Calculated properties

When Sn<sub>2</sub>HfSiO<sub>8</sub> (P2/m, #10) is calculated with PW91 (remark: doubtful: it includes the strain energy of another functional's geometry), the ΔH<sub>f</sub> is -2.27 eV/atom. We ran PBE+U on Li2MnV3O8 (P31c) and found that its ΔH<sub>f</sub> is -2.44 eV/atom. We ran DFT (PBEsol) on TiHfPb<sub>2</sub>O<sub>6</sub> (P4/mmm, #123) (remark: doubtful) and found that its ΔH<sub>f</sub> is -2.42 eV/atom. We ran DFT (PBE) on Co<sub>3</sub>Ta<sub>2</sub>P (P6<sub>3</sub>/mmc, #194) and found that its ΔH<sub>f</sub> is -0.51 eV/atom. We ran TPSS on LiScN2I2 (P21/c) (remark: doubtful: it includes the strain energy of another functional's geometry) and found that its ΔH<sub>f</sub> is -0.77 eV/atom. We ran DFT (PBE) on copper chromium disulfide (P-3m1, #164) and found that its ΔH<sub>f</sub> is -0.45 eV/atom. We ran SevenNet-l3i5 (machine-learned potential) on CaSrTi2O6 (P4/mmm) and found that its ΔH<sub>f</sub> is -3.11 eV/atom. When Cd2InVAs4 (I-4) is calculated with PET-OMAD-S (machine-learned potential), the ΔH<sub>f</sub> is 0.01 eV/atom. When KSn2AsBr2 (P-6m2) is calculated with DFT (PBE), the ΔH<sub>f</sub> is -0.76 eV/atom. When CePbSc2O6 (cerium lead scandium oxide) (R32) is calculated with DFT (PBE), the ΔH<sub>f</sub> is -2.90 eV/atom. We ran SCAN on VTaHfC<sub>2</sub> (R3m, #160) (remark: doubtful: it includes the strain energy of another functional's geometry) and found that its ΔH<sub>f</sub> is -0.64 eV/atom. When SnZrGe2 (P3m1) is calculated with PET-OMAD-S (machine-learned potential), the ΔH<sub>f</sub> is -0.09 eV/atom.